Formula & Symmetry & Functional & Remark & Energy of mixing from Te and Se in the Pm-3m structure [meV/atom] \\
\hline
TeSe$_3$ & Im-3m & LAK & doubtful & -34.37 \\
Te$_5$Se$_3$ & Pm-3m & LDA & doubtful: it includes the strain energy of another functional's geometry & 3.738 \\
TeSe & P4/mmm & r2SCAN & doubtful: the cell and its end members may not have kept one structure & -25.41 \\